First-principles data

Q: What does LAK give for TaSiC2 (P3m1)?
A: The density of states within about 0.4 eV of the Fermi level is 0.258 states/eV per atom.

Q: What does GGA-PBE give for LaWAs3 (R-3c) (remark: doubtful: it includes the strain energy of another functional's geometry)?
A: The formation energy is -0.34 eV per atom.

Q: What does GGA-PBE give for ordered GaSb0.5As0.5 (Pmm2) (+2% biaxial strain in (001), no Poisson relaxation)?
A: The energy relative to the unstrained cell is 7.126 meV/atom and the mean in-plane stress, positive in tension is 2.165 GPa.

Q: What does MACE-MPA-0 (machine-learned potential) give for LaLuO3 (P3m1) (biaxial ε∥ = +0.5%, (0001) plane)?
A: The volume is 14.6 Å³ per atom.

Task: estimate the GGA-PBE result for In3Ga2ScN6 (P3m1).
Answer: hole mass (harmonic mean over directions) 0.283 m_e

Task: estimate the GGA-PBE result for PbLa2TiO6 (R-3).
Answer: lattice constant a 6.129 Å, lattice constant c 14.19 Å, density 6.786 g/cm³, mean distance to the nearest neighbour 2.125 Å, shortest distance from La to its first shell of neighbours 2.372 Å and longest distance from La to its first shell of neighbours 2.581 Å

Task: estimate the MACE-MPA-0 (machine-learned potential) result for MgSnGe2Sb4 (Cm) (uniaxially strained by +1.5% along [010]).
Answer: volume 26.8 Å³ per atom

Task: estimate the GGA-PBEsol result for AlSc2Ga3N6 (P3m1) (uniaxially strained by -2% along [0001]).
Answer: lattice constant a 3.056 Å, lattice constant c 14.40 Å, density 5.844 g/cm³, mean distance to the nearest neighbour 2.116 Å, shortest distance from Ga to its first shell of neighbours 2.109 Å and longest distance from Ga to its first shell of neighbours 2.145 Å

Task: estimate the GGA-PBEsol result for Mg3Zn3S5Se (P3m1).
Answer: computed smallest direct gap 1.751 eV

Q: What does HSE06@PBE give for Na6LiAgS4 (C2/m) (-2% biaxial strain in the (010) plane)?
A: The computed band gap is 3.47 eV.

Task: estimate the PBE+U result for Gd3Y3Fe23 (R3m).
Answer: formation energy -0.03 eV per atom

Task: estimate the GGA-PBE result for Fe4Pd7Cu17 (P4/mmm).
Answer: lattice constant a 3.713 Å and lattice constant c 26.23 Å